{"compound": "monoclinic Zr2PtS4Se2", "space_group": "C2/m, no. 12", "method": "rVV10", "remark": "without LO-TO splitting", "highest optical phonon frequency at Γ [cm-1]": 309}
{"compound": "Sc3RhIn2", "space_group": "P4/mmm", "method": "r2SCAN meta-GGA", "volume per atom [Å³/atom]": 20}
{"compound": "tetragonal ordered W0.5Mo0.5Pt", "space_group": "P4/mmm, no. 123", "method": "PBEsol+DMFT", "largest local d moment surviving at long times in the paramagnet [μB]": 0.130, "instantaneous d-shell moment (maximum over sites) [μB]": 1.770, "quasiparticle mass renormalization": 1.059}
{"compound": "cubic Pd3In", "space_group": "Pm-3m, no. 221", "method": "PBEsol+SOC", "density of states N(E) averaged over approximately EF ± 0.2 eV [states/eV per atom]": 0.825, "average Fermi velocity [10⁵ m/s]": 3.419}